Computed values

[optB88-vdW//rev-vdW-DF2] Mo(CH2CHCH2)(CO)2* dissociation into Mo(CO)2* and CH2CHCH2* on Mo(110) (remark: this method puts whole depositions too far uphill): energy of reaction with all species adsorbed separately = -0.14 eV
[optB88-vdW//rev-vdW-DF2] CHCCHCCH(ads) → CHCCHCC(ads) + H(ads) on the Ru(0001) surface (remark: not checked against measurements): energy of reaction with all species adsorbed separately = 0.09 eV